gas-phase reaction Si(nPr)Cl3 + H2O → SiCl3(OH) + C3H8; transition-state theory on ωB97M(2)//PBE0-D3(BJ) (remark: not checked against measurements; the barrier from the reactants' complex may be much higher); lg(k′/s⁻¹) at 200 °C and 100 Pa coreactant partial pressure, pseudo-first-order: -19.8; lg(k′/s⁻¹) at 300 °C and 100 Pa coreactant partial pressure, pseudo-first-order: -16.0; lg(k′/s⁻¹) at 400 °C and 100 Pa coreactant partial pressure, pseudo-first-order: -13.3
gas-phase reaction WOF4 + SiH4 → W(O)HF3 + SiH3F; transition-state theory on ωB97M(2)//PBE0-D3(BJ) (remark: not checked against measurements); lg(k′/s⁻¹) at 200 °C and 100 Pa coreactant partial pressure, pseudo-first-order: -7.8; lg(k′/s⁻¹) at 300 °C and 100 Pa coreactant partial pressure, pseudo-first-order: -5.9; lg(k′/s⁻¹) at 400 °C and 100 Pa coreactant partial pressure, pseudo-first-order: -4.6
gas-phase reaction W(OiPr)6 + H2O → W(OH)(OiPr)5 + iPrOH; transition-state theory on ωB97M(2)//PBE0-D3(BJ) (remark: not checked against measurements; the barrier from the reactants' complex may be much higher); lg(k′/s⁻¹) at 200 °C and 100 Pa coreactant partial pressure, pseudo-first-order: -8.3; lg(k′/s⁻¹) at 300 °C and 100 Pa coreactant partial pressure, pseudo-first-order: -6.5; lg(k′/s⁻¹) at 400 °C and 100 Pa coreactant partial pressure, pseudo-first-order: -5.2
gas-phase reaction Te(SiMe3)2 + NH3 → Te(SiMe3)(NH2) + SiHMe3; transition-state theory on ωB97M(2)//PBE0-D3(BJ) (remark: not checked against measurements; the barrier from the reactants' complex may be much higher); lg(k′/s⁻¹) at 200 °C and 100 Pa coreactant partial pressure, pseudo-first-order: -32.3; lg(k′/s⁻¹) at 300 °C and 100 Pa coreactant partial pressure, pseudo-first-order: -26.1; lg(k′/s⁻¹) at 400 °C and 100 Pa coreactant partial pressure, pseudo-first-order: -21.7